{"formula": "in-plane S diffusion along the coincidence interface between Cu(111) and Si-terminated 3C-SiC(111)", "case": "13:9 coincidence cell, rotation angle 13.9°, SiC strained by -1.4% and -1.4%", "xc": "RPBE", "remark": "the same calculation in r2SCAN missed its lab check; an idealized interface; may depend on the cell's width", "barrier to sulfur migration by an interstitial or interstitialcy mechanism along [-101] [eV]": 1.15, "barrier to sulfur migration by an interstitial or interstitialcy mechanism along [1-21] [eV]": 1.15}